Calculated properties

compound	symmetry	case	method	remark	result
pristine Ag(111)	-	ordered monolayer of the alcohol C8H18O (R-OH → RO* + ½ H2, R = octyl), 3.97 molecules per nm², 2 per cell	rev-vdW-DF2	this kind of calculation missed its lab check	molecular layer thickness, taken as the vertical distance from the uncoated surface's top atom to the layer's top atom, H not counted 8.8 Å
gas-phase dissociative electron attachment e⁻ + Hf(SiCl3)(NMe2)3 → Hf(NMe2)3 + SiCl3⁻	-	-	B2GP-PLYP-D3(BJ)//ωB97X-D3(BJ)	not checked against measurements	0 K thermochemical threshold energy 0.85 eV
vacant O site in amorphous In–Hf–Zn oxide (In:Hf:Zn = 3:1:2)	-	mean over sites	HSE06 + transition-state theory with r2SCAN prefactors	a learned potential made the glass; not checked against measurements; leaves out hops that are too fast for the theory, which lowers the mean	log10 rate constant (s⁻¹) at 250 °C for the lowest-barrier vacancy migration step, q = +2 7.4; log10 rate constant (s⁻¹) at 400 °C for the lowest-barrier vacancy migration step, q = +2 8.6
shorted capacitor of polar (Pca21) Hf0.5Zr0.5O2 (001) on Ti-ended TiN(111) and under Nb-ended NbN(111)	-	8 cation planes thick, ordered alloy, rock-salt TiN and rock-salt NbN strained to fit the film, abrupt single-domain model, polarization counted from cubic fluorite, polarized toward the top interface, planes counted from the interface that the polarization points away from	r2SCAN+rVV10	not checked against measurements; an electrode reconstructed	average cation charge from Bader analysis in cation layer 7 2.64 e; average cation charge from Bader analysis in cation layer 8 2.12 e
wurtzite GaN with Ca on 12.5% of the cation sites and Ge on 12.5% of the cation sites	-	stress-free, one quasi-random Ga36Ca6Ge6N48 cell, uniform polarization reversal through the layered hexagonal structure	HSE06 on r2SCAN+rVV10 geometries	not checked against measurements	polarization switching barrier 408.9 meV per formula unit
monoclinic HfO2	P21/c	W on Hf's site next to Y on Hf's site, charge -1, spin 1, about C1 symmetry, nucleus: O with 2 Hf at 2.04 to 2.10 Å and 1 W at 2.07 Å, 2.07 Å from the atom with the most spin	DD-PBE0 on HSE06 geometries	-	¹⁷O isotropic hyperfine coupling constant 2.34 MHz; uniaxial hyperfine constant b of the oxygen-17 nucleus (A∥ = a + 2b) -2.80 MHz; ¹⁷O C<sub>Q</sub> -2.92 MHz; Voronoi atomic spin population ρ 0.082 electrons
bare, unpassivated (001) surface of the C54 polymorph of TiSi<sub>2</sub>	-	surface Ti atom (bonded to 8 Si, and to Cl and W of the adsorbate; level with the adsorbate-free surface's top heavy atom; one of 2 alike) beside reacted WCl5 (split into Cl4W (on Si and Ti) and Cl (on Ti)), coverage 0.64 per nm²	r2SCAN ΔSCF on r2SCAN+rVV10 geometries	its lab check passed, but had no case like this; the thin slab distorts; the surface is metastable, as it has a lower form; other products may be lower	ΔE<sub>B</sub>(Ti 2p3/2) relative to the substrate line 0.68 eV; initial-state contribution to the substrate-referenced titanium 2p3/2 binding-energy shift 0.98 eV; final-state contribution to the Ti 2p3/2 core-level shift relative to the substrate peak -0.30 eV
α-Al2O3	R-3c	C on O's site, net spin 2 μB at charge 0 and 1 μB at charge -1	HISS	such values missed their lab check	reorganization energy in charge state 0, from the optimized geometry of charge state -1 1.53 eV; HR factor, q = 0, starting at the q = -1 geometry 22; ħΩ (charge 0, 0/-1 configuration coordinate) 63 meV; reorganization energy in charge state -1, from the optimized geometry of charge state 0 1.56 eV; HR factor, q = -1, starting at the q = 0 geometry 21; ħΩ (charge -1, 0/-1 configuration coordinate) 65 meV
otherwise clean Si(111)-2×2 with adatoms	-	band of the Si-H stretch of SiH bonded to four Si (one mode per cell) at the reacting site before the step H* + H* → H2(g) (at an adatom and the nearest rest atom (Si-H and Ge-H)), 1.5 nm² cell	r2SCAN+rVV10	not checked against measurements	infrared band strength per cell for out-of-plane polarisation 63 km/mol
product-complex minimum on the gas-phase potential energy surface for the protolysis SiF<sub>3</sub>NH<sub>2</sub> + NH<sub>3</sub> → SiF<sub>2</sub>(NH<sub>2</sub>)<sub>2</sub> + HF	-	singlet	PW6B95-D3(BJ)//ωB97X-D3(BJ)	not checked against measurements	enthalpy relative to the separated reactants at 298 K 39.9 kJ mol⁻¹
H interstitial in amorphous In-Ga-O (In:Ga = 1:2)	-	180-atom sample no. 1	r2SCAN + transition-state theory	a learned potential made the glass; not checked against measurements	ratio of proton to deuteron diffusion coefficients at 100 °C 1.7; ratio of proton to deuteron diffusion coefficients at 200 °C 1.5; ratio of proton to deuteron diffusion coefficients at 300 °C 1.4; ratio of proton to deuteron diffusion coefficients at 400 °C 1.4
Al<sub>4</sub>Sb<sub>3</sub>As	P-43m, cubic	Ca<sub>Al</sub> defect, an ordered alloy	r2SCAN+rVV10	-	minimum Ca–As interatomic distance in charge state 0 2.76 Å; Ca displacement from the ideal lattice site, charge state 0 0.66 Å; minimum Ca–As interatomic distance in charge state -1 2.77 Å; Ca displacement from the ideal lattice site, charge state -1 0.36 Å